Task: estimate the PBEsol result for Lu substituting for Mo in MoIr3 (P63/mmc) (1 in 6).
Answer: density of states within about 0.4 eV of the Fermi level 0.539 states/eV per atom

Task: estimate the r²SCAN result for tetragonal InAg₂Au (No. 123).
Answer: density of states within about 0.4 eV of the Fermi level 0.309 states/eV per atom

Q: What does PBEsol give for trigonal Zr₆SiSb₂ (No. 157) (remark: doubtful: the average over energy may be far from the value at the Fermi level itself, and can even change the other way)?
A: The density of states within about 0.4 eV of the Fermi level is 0.621 states/eV per atom.

Q: What does r2SCAN+SOC give for an indium-on-lead substitution (InPb) in hexagonal Pb₃Zr₅Sb (No. 193) (1 in 12)?
A: The density of states within about 0.4 eV of the Fermi level is 0.504 states/eV per atom.

Q: What does HSE06 give for a neutral Ti-on-V antisite in Ti2V3Fe (R-3m) (24-atom cell)?
A: The density of states within about 0.4 eV of the Fermi level is 0.739 states/eV per atom.

Task: estimate the rVV10 result for monoclinic ordered TaMoSe₃.₅Te₀.₅ (No. 6).
Answer: density of states within about 0.4 eV of the Fermi level 0.613 states/eV per atom

Task: estimate the r2SCAN+rVV10 result for a neutral nitrogen-site vacancy (VN) in tetragonal AuMnLa₂N (No. 123) (30-atom cell).
Answer: density of states within about 0.4 eV of the Fermi level 0.678 states/eV per atom, spin polarisation near the Fermi level -11.50 %, net spin moment of the cell 22.84 μB and largest spin moment on one atom 3.771 μB

Q: What does r²SCAN give for a neutral palladium-on-platinum antisite (PdPt) (7-fold site) in monoclinic PdPt₈Ca₂Sr (No. 12) (36-atom cell)?
A: The density of states within about 0.4 eV of the Fermi level is 0.572 states/eV per atom.